Computed values

formula & space group & case & functional & remark & result \\
\hline
amorphous indium gallium zinc oxide with an atomic ratio of In:Ga:Zn = 1:3:2 & - & O atom (bonded to 1 In, 2 Ga and 1 Zn; 2.69 Å from the defect) at an O vacancy holding two H (charge +2; as one H on metal and a hydroxyl; the missing O was bonded to 1 Ga and 3 Zn; nearest metals Zn at 1.8 Å, Zn at 1.9 Å, Ga at 2.2 Å, Zn at 2.9 Å and Ga at 3.3 Å) & r²SCAN & not checked against measurements; a learned potential made the glass; without the cell's charged background, about 0.2 eV higher per unit of positive charge; with the core hole its sign may differ & O 1s binding energy shift in the initial-state approximation, relative to the O mean in the pristine film 0.02 eV; initial-state oxygen 1s core-electron binding energy minus that of the same atom without the defect 0.34 eV \\
HCOOH* + Cl* → HCOO* + HCl* on Ir(111) predosed to 7.8 Cl per nm² & - & in-plane cell area 1.03 nm² & rev-vdW-DF2 & not checked against measurements; the search may have missed a lower arrangement of the layer & reaction energy relative to isolated adsorbed species, without coadsorbate interactions 0.13 eV \\
reaction Hf(N(CH3)2)4(NH2)* → Hf(N(CH3)2)3(NH2)* + N(CH3)2* on Hf/N-terminated HfN(100) & - & - & rev-vdW-DF2 & this method puts whole depositions too far uphill & reaction energy relative to isolated adsorbed species, without coadsorbate interactions -0.40 eV \\
zinc-blende GaAs & F-43m & As on Ga's site next to B on Ga's site, in its lowest form at each charge & HSE & - & defect relaxation volume for q = 0 -13.6 Å3; lower bound over defect orientations of the formation energy change per unit tensile biaxial strain in the (001) plane, defect charge 0 17 meV/%; biaxial strain coefficient of the defect formation energy ((001) plane, tensile positive), highest value over all orientations, charge state 0 97 meV/%; lowest slope of formation energy vs. tensile strain among defect orientations, uniaxial stress along [110], charge 0 -59 meV/%; strain sensitivity of the defect formation energy under [110] uniaxial tensile stress, signed maximum over orientations (q = 0) 75 meV/% \\
ZrHF3 adsorbed on Al-terminated D023-ZrAl3(110) & - & - & rev-vdW-DF2 & - & q_Bader(ads) -1.83 e; Δφ on adsorption at 1.47 nm² per adsorbate -0.04 eV; maximum harmonic vibrational wavenumber of the adsorbate 1239 cm^-1 \\
zinc substituting for aluminum near the interface of amorphous Al2O3 on amorphous InGaZnO4 & - & site in the amorphous Al2O3 film, 2.0 Å off interface 2, CN = 4 (O) & HISS & one site in one model; a metastable level in HSE06; the same calculation in HSE06 missed its lab check & thermodynamic charge-state transition energy (0/-1) measured from the valence band top of amorphous InGaZnO4 1.42 eV \\
W(110), with half a layer of O in threefold hollows (2×1) & - & surface W atom (bonded to O and 10 W, and to 2 O of the adsorbate; 1.1 Å below the adsorbate-free surface's top heavy atom) beside reacted RuO4 (split into O2Ru (on W) and 2 × O (on W)), coverage 0.88 per nm² & r²SCAN on r²SCAN+rVV10 geometries & other products may be lower & ground-state partial charge on W from Bader analysis 1.00 e; W Bader charge (core-hole state, incl. hole charge) 0.45 e \\
reaction Ru(CH2CHCHCH2)(PhEt)* + O* → Ru(cyclo[C(CHCH3)CHCHCHCHCH])(CH2CHCHCH2)* + OH* on Ru(0001) precovered with 5.0 O per nm² & - & 1.59 nm² cell, PhEt: ethylbenzene & harmonic transition-state theory on r²SCAN+rVV10//rev-vdW-DF2 & the same calculation in rev-vdW-DF2 missed its lab check on clean surfaces' barriers; a pose with a barely broken bond is lower; an adsorbed state may be short-lived; may be too fast, as any rise to the separated fragments isn't counted & log10 of the forward rate coefficient in s⁻¹ per surface site at 200 °C, for unit coverages of the reactants 2.0; log10 of the forward rate coefficient in s⁻¹ per surface site at 300 °C, for unit coverages of the reactants 3.9; log10 of the forward rate coefficient in s⁻¹ per surface site at 400 °C, for unit coverages of the reactants 5.3 \\
cubic MgO (magnesia) & Fm-3m & rhenium incorporated on the magnesium sublattice, defect conc. 1E20/cm3, q = +2, 3 unpaired e⁻, excl. free-carrier scattering & r²SCAN + T-matrix and Boltzmann transport & this method missed its lab check on dopants that give free carriers; leaves out scattering by the defect's spin or reorientation & phonon thermal conductivity at room temperature with the defect's mass mismatch but unchanged force constants 41.8 W m⁻¹ K⁻¹ \\
single adatom of Au at a step of type A (square microfacet) on Ag(111) & - & - & RPBE & the same calculation in r2SCAN+rVV10 missed its lab check on barriers & upper-terrace diffusion barrier (hopping) 0.077 eV; activation energy for adatom hopping along the foot of the step 0.275 eV; step-down diffusion barrier via the hopping mechanism, relative to the upper-edge site 0.292 eV; EES (hopping), descent saddle relative to terrace saddle 0.141 eV; Ea for step descent by exchange (initial state at the upper step edge) 0.248 eV; ESB for descent by exchange (descent transition state relative to terrace transition state) 0.097 eV \\
cubic Al3As4In & P-43m & gold incorporated on the indium sublattice, atomically ordered alloy & G₀W₀@r²SCAN + r²SCAN relaxation energies & spin-orbit coupling matters here, and is left out; less sure for a partly filled d or f shell; a lower state may be missing; not converged with the cell's size; not checked against measurements & (0/1-) defect level above the top of the valence band 0.78 eV \\
single Zr atom on freestanding 1T-ZrS2 monolayer with one S vacancy in the top S layer & - & initial adsorption site, atom arriving from below & r²SCAN+rVV10 & this method missed its lab check & z (mid-plane of the sheet = 0) -2.25 Å \\
clean Al(111) single-crystal surface & - & ordered monolayer of the thiol C18H38S (R-SH → RS* + ½ H2, R = octadecyl) & BEEF-vdW on rev-vdW-DF2 geometries & not checked against measurements; a thicker slab binds a little more weakly; a small difference, which magnifies errors & reaction energy per additional molecule as coverage goes from 3.63 to 4.15 nm⁻² (negative if favourable) -0.9 eV; reaction energy per additional molecule as coverage goes from 4.15 to 4.84 nm⁻² (negative if favourable) -0.6 eV \\
dissociation of adsorbed H2 into 2 adsorbed H on Co/Si-terminated CoSi(100) precovered with H at 17.9 atoms/nm² & - & in-plane cell area 1.17 nm² & harmonic transition-state theory on optB88-vdW//rev-vdW-DF2 & the same calculation in rev-vdW-DF2 missed its lab check on clean surfaces' barriers; getting through the layer probably has a higher barrier & log10 kf(200 °C) in s⁻¹ 8.1; log10 kf(300 °C) in s⁻¹ 8.4; log10 kf(400 °C) in s⁻¹ 8.7; log10 of the backward rate constant in site⁻¹ s⁻¹ at 300 °C and unit coverages 13.0; log10(sr) at 300 °C, with sr the reactive sticking coefficient without blocking by the layer -3.2 \\
Si0.5Ge0.5(100) with OH at each dimer's Si site and H at its Ge site, arranged on alternate sides of the dimer row & - & band of the Ge-H stretch of GeH bonded to three Si (one mode per cell) at the reacting site before the step O-H* + HfCl4 → O-HfCl3* + HCl, in-plane cell area of 1.2 nm² & GGA-PBEsol & one random arrangement of the alloy & harmonic frequency ω 1985 cm^-1 \\
Ge(100)-(2×1):Cl with one Cl on each dimer atom & - & etch step (*Ge)GeCl3 + Br(g) → *Ge• + GeBrCl3(g) (Br• breaking the last Ge-Ge back bond; once the site has reacted with 2 Cl2), surface area of 1.28 nm² per cell & rev-vdW-DF2//r²SCAN+rVV10 & r2SCAN+rVV10 missed its lab check on barriers; includes the strain of a crowded layer; semilocal DFT tends to lower or remove radicals' barriers; without the halogen atom's spin-orbit coupling & saddle-point energy relative to the separated reactants -0.06 eV \\